Q: What does r²SCAN+rVV10 give for a C atom (bonded to H and 2 C, and to Ga of the surface) of intact adsorbed Pt(MeCp)Me3 on GaN(10-10) (clean surface) (coverage 1.01 per nm²) (remark: partly dissociated, with a bond stretched by over 18%; at best metastable, as a reacted form is lower)?
A: The C–H bond length is 1.09 Å, the shortest C–C bond length is 1.43 Å, the length of the longest carbon–carbon bond is 1.48 Å, the bond length between adsorbate C and surface Ga is 2.08 Å and the z − z(top heavy atom of the adsorbate-free surface) is 1.9 Å.

Q: What does r²SCAN+rVV10 give for a C atom (bonded to 3 H and N; one of 2 alike) of intact adsorbed AlH3(NEtMe2) on clean Cu(111) (coverage 1.14 per nm²) (remark: at best metastable, as a reacted form is lower)?
A: The C–H bond length is 1.09 Å, the C–N bond length is 1.48 Å and the z − z(top heavy atom of the adsorbate-free surface) is 4.4 Å.

Task: estimate the r²SCAN+rVV10 result for a C atom (in C2H6N; bonded to 3 H and N; C-N 1.48 Å; one of 2 alike) of the adsorbed product of the step Hf(NMe2)3* → Hf(NMe2)2* + NMe2* (earlier: Hf(NMe2)4 dissociates at its bond to NMe2) on bare non-crystalline InGaZnO4 (coverage 0.86 per nm²) (remark: one small patch, and a learned potential made the glass; the product may have lower forms).
Answer: C–H bond length 1.09 Å and z − z(top heavy atom of the adsorbate-free surface) 0.1 Å

Q: What does r²SCAN+rVV10 give for a C atom (in a molecule with no bond to the surface; bonded to 3 H and C) of intact adsorbed (1,3-cyclohexadiene)(methylcyclopentadienyl)iridium on (101)-oriented α-cristobalite SiO2 with a single-silanol surface concentration of 4.9 × 10¹⁴ cm⁻² (coverage 0.61 per nm²)?
A: The C–H bond length is 1.09 Å, the r(C-C) is 1.49 Å and the z − z(top heavy atom of the adsorbate-free surface) is 2.1 Å.